DFT results

## NiPSe3 (space group #12), +2.4% biaxial strain in the (001) plane
r²SCAN+rVV10 results
remark: not the ground state; without LO-TO splitting
highest phonon wavenumber at q = 0 (without LO–TO splitting): 507 cm-1

## Zr2CoSi2 (space group C2/m), -3% uniaxial strain along [100]
r²SCAN results
remark: without LO-TO splitting
highest phonon wavenumber at q = 0 (without LO–TO splitting): 424 cm-1

## Cs2Sr2PBi (space group P4mm), -1.5% biaxial strain in the (100) plane
PBEsol results
remark: without LO-TO splitting
highest phonon wavenumber at q = 0 (without LO–TO splitting): 190 cm-1

## LaTiPt2Ga (space group #119)
HSE06 results
remark: without LO-TO splitting
highest phonon wavenumber at q = 0 (without LO–TO splitting): 243 cm-1

## In2Ga4NP4As (space group #1)
PET-OMAD-S+D3(BJ) (machine-learned potential) results
remark: without LO-TO splitting
highest phonon wavenumber at q = 0 (without LO–TO splitting): 546 cm-1

## Li2MgZnSb2 (space group P-4m2)
LDA results
remark: without LO-TO splitting
highest phonon wavenumber at q = 0 (without LO–TO splitting): 362 cm-1

## MoAu3 (space group #166), on the lattice of MoPd3
r²SCAN results
remark: without LO-TO splitting
highest phonon wavenumber at q = 0 (without LO–TO splitting): 255 cm-1

## Ga2AlP2As (space group #119), at 2 GPa
r²SCAN results
remark: without LO-TO splitting
highest phonon wavenumber at q = 0 (without LO–TO splitting): 449 cm-1

## Zr2WRh (space group #123)
PBEsol results
remark: without LO-TO splitting
highest phonon wavenumber at q = 0 (without LO–TO splitting): 239 cm-1

## CdZn3Se4 (space group #160), +2.4% biaxial strain in the (11-20) plane
BLYP results
remark: without LO-TO splitting
highest phonon wavenumber at q = 0 (without LO–TO splitting): 217 cm-1

## Mg2Zn2STe3 (space group Pmm2), +3% uniaxial strain along [100]
PBEsol results
remark: without LO-TO splitting
highest phonon wavenumber at q = 0 (without LO–TO splitting): 336 cm-1

## MgO4 (space group P2/m)
LDA results
remark: without LO-TO splitting
highest phonon wavenumber at q = 0 (without LO–TO splitting): 1539 cm-1

## PtAg3 (space group #221)
WC results
remark: without LO-TO splitting
highest phonon wavenumber at q = 0 (without LO–TO splitting): 190 cm-1

## Ru5Ni (space group #123), on the lattice of Fe5Ni
PET-OMat-S (machine-learned potential) results
remark: without LO-TO splitting
highest phonon wavenumber at q = 0 (without LO–TO splitting): 312 cm-1

## Ti3Sn2S5Se5 (space group P3m1), at 8 GPa
r²SCAN+D3(BJ) results
remark: without LO-TO splitting
highest phonon wavenumber at q = 0 (without LO–TO splitting): 387 cm-1

## ZrAl2Si (space group #63)
HSE06 results
remark: without LO-TO splitting
highest phonon wavenumber at q = 0 (without LO–TO splitting): 386 cm-1

## cubic CaSiO3 perovskite (space group Pm-3m), +1.5% biaxial strain in the (110) plane
optPBE-vdW results
remark: without LO-TO splitting
highest phonon wavenumber at q = 0 (without LO–TO splitting): 685 cm-1

## Al4P3As (space group #160)
PET-OMAD-S+D3(BJ) (machine-learned potential) results
remark: without LO-TO splitting
highest phonon wavenumber at q = 0 (without LO–TO splitting): 461 cm-1

## MgSnO3 (space group #63)
MACE-MPA-0 (machine-learned potential) results
remark: without LO-TO splitting
highest phonon wavenumber at q = 0 (without LO–TO splitting): 652 cm-1

## CdTl4P4S (space group #160)
PBEsol results
remark: without LO-TO splitting
highest phonon wavenumber at q = 0 (without LO–TO splitting): 305 cm-1

## LaLuCo2Si2 (space group Imma), +2.4% uniaxial strain along [100]
PBEsol results
remark: without LO-TO splitting
highest phonon wavenumber at q = 0 (without LO–TO splitting): 371 cm-1

## Li2TlCl3 (space group Immm)
BEEF-vdW results
remark: doubtful: the result may have an error that comes from the set-up or the analysis; without LO-TO splitting
highest phonon wavenumber at q = 0 (without LO–TO splitting): 480 cm-1

## CsKNaAs (space group #164)
HSE06 results
remark: without LO-TO splitting
highest phonon wavenumber at q = 0 (without LO–TO splitting): 158 cm-1

## CaScCuTe3 (space group #11)
PBEsol results
remark: without LO-TO splitting
highest phonon wavenumber at q = 0 (without LO–TO splitting): 242 cm-1